Computed values

1. olivine-type SnMg2S4, substitutional Au on the Mg site (site 1 of 2), 1 in 8: HSE06@PBE calculated gap between the highest occupied and lowest unoccupied levels 0.809 eV, total spin moment per cell 0.979 μB, maximum local spin moment 0.286 μB